Q: What does r²SCAN give for monoclinic Ag2In in C2/c, no. 15?
A: The calculated band gap is 0.00 eV.

Q: What does r²SCAN give for tetragonal ordered ZnTe0.5Se0.5 in P-4m2, no. 115?
A: The κ_L along a at room temperature (BTE, r2SCAN) is 12.91 W/m·K, the lattice thermal cond. κ_latt ∥ b (T = 300 K, r2SCAN, Boltzmann eq.) is 12.91 W/m·K, the lattice thermal conductivity along the c axis at room temperature (BTE, r2SCAN) is 11.79 W/m·K, the cutoff MFP giving half of the total lattice thermal conductivity at room temperature by the BTE with the r2SCAN meta-GGA is 124.2 nm, the isotopically pure average lattice thermal conductivity at room temperature (r2SCAN, BTE) is 13.05 W/m·K and the r2SCAN BTE 4ph share of heat-carrying phonon scattering at room temperature is 16.5 %.

Q: What does linear response in r2SCAN give for ScTi2N2 in C2/m (spin-orbit: if heavy)?
A: The electron-phonon coupling constant λ is 0.41.

Q: What does Boltzmann equation in r2SCAN+U, with Li's mass set to 2 give for monoclinic CrLi4O6Sb in C2, no. 5 (temperature: 300, mass of: Li, mass: 2.0) (remark: without scattering by spins)?
A: The average lattice thermal conductivity at room temperature (BTE, r2SCAN+U) with the atomic mass of one element changed is 6.87 W/m·K, the largest eigenvalue of the κ_l tensor at room temperature (Peierls–Boltzmann equation, r2SCAN+U, mass of one species rescaled) is 8.08 W/m·K, the lattice thermal conductivity along the least conductive direction at room temperature (BTE, r2SCAN+U, atomic mass of one element modified) is 4.51 W/m·K, the lattice thermal conductivity anisotropy ratio κ_max/κ_min at room temperature (BTE, r2SCAN+U, one element's mass changed) is 1.79, the r2SCAN+U BTE mean phonon thermal conductivity κ_ph at room temperature with no isotope disorder and the mass of one element substituted is 6.89 W/m·K and the a-axis phonon thermal conductivity κ_ph at room temperature (Boltzmann transport, r2SCAN with Hubbard U, one element's mass artificially changed) is 8.05 W/m·K.

Task: estimate the HSE06 result for cubic O8PbSr6 in Fm-3m, no. 225.
Answer: calculated band gap 3.02 eV

Q: What does r2SCAN+rVV10 give for MgIn2S4 in P4122 (temperature: 300, grain: 50)?
A: The lattice thermal conductivity along the most conductive direction at room temperature (BTE, r2SCAN) is 6.19 W/m·K, the isotopically pure average lattice thermal conductivity at room temperature (r2SCAN, BTE) is 5.66 W/m·K, the r2SCAN BTE 4ph share of heat-carrying phonon scattering at room temperature is 6.2 %, the cutoff MFP giving half of the total lattice thermal conductivity at room temperature by the BTE with the r2SCAN meta-GGA is 209.2 nm, the κ_L along a at room temperature (BTE, r2SCAN) is 5.38 W/m·K and the lattice thermal cond. κ_latt ∥ b (T = 300 K, r2SCAN, Boltzmann eq.) is 5.38 W/m·K.

Q: What does r2SCAN+rVV10 give for ZrSi2-type Ge2Hf?
A: The net magnetic moment μ is 0.00 Bohr magnetons per atom.

Q: What does HSE06 give for wadeite-type HfK2O9Si3?
A: The high-frequency relative permittivity is 2.58, the frequency of the lowest Γ-point optical mode is 73 1/cm and the frequency of the highest optical mode at the Γ point (LO–TO splitting included) is 1168 1/cm.

Q: What does r²SCAN give for tetragonal AlCuPt2 in P4/mmm, no. 123?
A: The formation energy from the elements is -0.75 eV atom⁻¹.

Q: What does r2SCAN+rVV10 give for monoclinic Se4SnTl4 in P21/c, no. 14?
A: The volume per atom is 30.6 Å3/atom.

Q: What does r²SCAN give for monoclinic AsCdPSi in Cc, no. 9?
A: The formation energy from the elements is -0.24 eV atom⁻¹.

Q: What does Boltzmann equation in r2SCAN+rVV10 give for zinc-blende TeZn?
A: The off-diagonal share of the lattice thermal conductivity at room temperature from r2SCAN Boltzmann transport is 0.71 %, the max-to-min anisotropy ratio of the phonon thermal conductivity at room temperature from r²SCAN BTE calculations is 1.00, the κ_lat along the lowest-conductivity axis (T = 300 K, BTE, r²SCAN) is 20.51 W/m·K, the mean ratio of phonon line width to phonon frequency at room temperature (DFT-BTE, r2SCAN) is 1.07 %, the mean κ_lat at room temperature obtained by solving the phonon Boltzmann equation with r2SCAN force constants is 20.51 W/m·K and the r²SCAN+rVV10 κ_l,avg at room temperature and grain size d = 20 nm is 3.12 W/m·K.
Measurements on it find a thermal conductivity of 0.18 W/(cm K) (cubic, 300 K).

Q: What does r2SCAN+U give for clinopyroxene CaGe2NiO6?
A: The calculated direct band gap is 3.31 eV.

Q: What does r²SCAN give for the tetragonal AgMn2Zn9(001) surface in P4/mmm, no. 123?
A: The surface energy σ is 1.07 J/m^2.

Q: What does r²SCAN give for the (11-1) surface of ZrVO4 in P2/c?
A: The surface energy σ is 0.99 J/m^2.

Task: estimate the r2SCAN+rVV10 result for the (010) surface of Tl2Cu3GaSe4 in C222.
Answer: ionization potential (IP) 3.62 eV

Q: What does r2SCAN+U give for trigonal MnO6PdTe in P-31c, no. 163?
A: The max. atomic moment is 4.26 μB, the saturation magnetisation μ_0M_s is 0.00 T and the energy change from FM to the most stable non-FM ordering is -11 meV per magnetic atom.

Q: What does r2SCAN+rVV10 give for cubic O4Sc2Zn in Fd-3m, no. 227?
A: The volume per atom is 11.8 Å3/atom.

Q: What does r²SCAN give for LiN in Immm?
A: The cutoff MFP giving half of the total lattice thermal conductivity at room temperature by the BTE with the r2SCAN meta-GGA is 19.7 nm and the r2SCAN BTE 4ph share of heat-carrying phonon scattering at room temperature is 8.1 %.

Task: estimate the r²SCAN result for orthorhombic B2CeOs2Rh in Cmmm, no. 65 (remark: the magnetic order is undecided).
Answer: max. atomic moment 0.46 μB, saturation magnetisation μ_0M_s 0.06 T, Fermi-level spin polarization magnitude 50 % and energy change from FM to the most stable non-FM ordering 6 meV per magnetic atom

Task: estimate the r²SCAN result for the (102) surface of V2SiO5 in I41/amd (remark: may be polar).
Answer: surface energy σ 1.66 J/m^2

Task: estimate the r2SCAN+rVV10 result for cubic ordered Mg0.25Zn0.75S in P-43m, no. 215.
Answer: G 30 GPa and Young's modulus E 79 GPa

Q: What does r²SCAN give for hexagonal Al2CaP2 in P63/mmc, no. 194?
A: The formation energy from the elements is -0.89 eV atom⁻¹.

Task: estimate the r²SCAN result for the tetragonal CaGaIr2Si(101) surface in P4/nmm, no. 129.
Answer: surface energy σ 1.55 J/m^2

Q: What does r²SCAN give for the monoclinic Au2BaSr2(102) surface in P21/m, no. 11?
A: The work function Φ is 2.60 eV.

Task: estimate the TASK result for LiCuGa2S4 in I-4.
Answer: calculated E_g,dir^TASK − E_g,fund^TASK 0.00 eV

Task: estimate the r2SCAN+U result for orthorhombic CeFO4V in Pnma, no. 62.
Answer: volume per atom 14.9 Å3/atom

Q: What does the bands' velocities (r2SCAN, with PBEsol's spin-orbit correction) give for tetragonal La2Te in I4/mmm, no. 139?
A: The r2SCAN plasma energy including any spin-orbit correction is 3.40 eV.

Q: What does r2SCAN+rVV10 give for TaBe2 in Fd-3m?
A: The G is 136 GPa and the Young's modulus E is 323 GPa.

Task: estimate the r²SCAN result for monoclinic BiLuO6Sr2 in P21/c, no. 14.
Answer: bulk modulus B 135 GPa

Task: estimate the r²SCAN result for orthorhombic AlBO4Sr in Cccm, no. 66.
Answer: formation energy from the elements -3.13 eV atom⁻¹

Task: estimate the r²SCAN result for Hf3ZrN4 in Pm-3m.
Answer: r2SCAN resistivity of a square wire of width 8 nm at room temperature 21.4 μΩ·cm